{"formula": "2H-BaNiO₃", "case": "Cl_O center", "xc": "r2SCAN with HSE06 band edges", "remark": "further charges may be stable", "ε(0/+1) − Ev [eV]": 1.97, "Ec − ε(0/+1) [eV]": 1.28}